formula & system & theory & remark & effective Bader charge at the TS geometry of the Si atom taking part in the reaction [e] & effective Bader charge at the TS geometry of the O atom taking part in the reaction [e] & effective Bader charge at the TS geometry of the N atom taking part in the reaction [e] & effective Bader charge at the TS geometry of the H atom taking part in the reaction [e] \\
\hline
(0001)-oriented SiO$_2$ in the α-quartz phase with an uncovered, siloxane-bridged surface & reaction N2H4 → NHNH2* + H* (dissociative adsorption), simulation cell of area 1.44 nm² & r2SCAN+rVV10 & the saddle covers only part of the step; the saddle may be that of another motion; charges from the smooth valence density & 3.21 & -1.52 & -1.19 & 0.69 \\